1. α-cristobalite SiO2(101) surface with 4.9 single silanol groups per nm², C atom (in C9H17HfN2O3; bonded to H, 2 C and Hf) of the adsorbed product of the step O-Hf(C5H5)(NMe2)2* + O3 → O-Hf(NMe2)2(C5H5O3)* (earlier: HfCp(NMe2)3 binds at O-H and loses NMe2 as HNMe2), at a coverage of 0.61/nm²: r²SCAN ΔSCF on r²SCAN+rVV10 geometries (remark: not checked against measurements; the product may have lower forms) initial-state part of the C 1s shift (relative to C bonded to H, 2 C and Hf in gaseous HfCp(NMe2)3) -0.34 eV